ordered Hf0.5Zr0.5Ir2Ga (Cmmm) was studied in DFT (r2SCAN), where its mean nearest-neighbour (NN) distance of zirconium for a coordination number of 12 equals 2.827 angstrom.

Within DFT (r2SCAN), ZrScRh10 (C2/m) is found to have a mean nearest-neighbour (NN) distance of zirconium for a coordination number of 12 of 2.770 angstrom and a mean nearest-neighbour (NN) distance of scandium for a coordination number of 12 of 2.768 angstrom.

ZrTi2Ag3Zn3In3 (Cmm2) was studied in DFT (PBEsol), where its mean nearest-neighbour (NN) distance of zirconium for a coordination number of 12 equals 2.957 angstrom.